When a Cl atom (bonded to Al, and to Hf of the surface) of intact adsorbed AlMe2Cl on clean (001)-oriented monoclinic HfO2 surface (θ = 0.95 nm⁻²) is calculated with PBEsol ΔSCF on r²SCAN+rVV10 geometries (remark: its lab check passed, but had no case like this; the surface is metastable, as it has a lower form; a bond of the surface opens), the core-level Cl 2p3/2 binding energy (from the vacuum level of the adsorbate-free surface, calibrated to one measured line) is 204.98 eV.